Calculated properties

Task: estimate the RPBE result for CaHfCd₆ in P4/mmm, No. 123 (uniaxial strain ε = -1.6% along [100]).
Answer: density of states within about 0.2 eV of the Fermi level 0.559 states/eV per atom

Q: What does LDA give for Ca2NbSnO6 in P4/mmm (on the lattice of Sr2NbSnO6)?
A: The density of states within about 0.2 eV of the Fermi level is 0.313 states/eV per atom.

Task: estimate the PW91 result for Pd₂Cu in Cmcm, No. 63 (at 8 GPa).
Answer: density of states within about 0.2 eV of the Fermi level 0.884 states/eV per atom

Task: estimate the GGA-PBE result for Ti4InAlC2 in P-6m2.
Answer: density of states within about 0.2 eV of the Fermi level 0.325 states/eV per atom

Task: estimate the r²SCAN result for RhPtAl2 in P4/mmm.
Answer: density of states within about 0.2 eV of the Fermi level 0.372 states/eV per atom and mean Fermi velocity 6.226 10⁵ m/s

Q: What does LDA give for NbWSe₄ in P6̄m2, No. 187?
A: The density of states within about 0.2 eV of the Fermi level is 0.466 states/eV per atom.

Task: estimate the LAK result for SnZnO₂ in P4̄m2, No. 115.
Answer: density of states within about 0.2 eV of the Fermi level 0.026 states/eV per atom

Q: What does GGA-PBEsol give for SmCa in P4/mmm, No. 123 (cell parameters taken from SmLa)?
A: The density of states within about 0.2 eV of the Fermi level is 4.772 states/eV per atom, the mean Fermi velocity is 0.885 10⁵ m/s, the spin polarisation near the Fermi level is 81.36 % and the largest spin moment on one atom is 5.694 μB.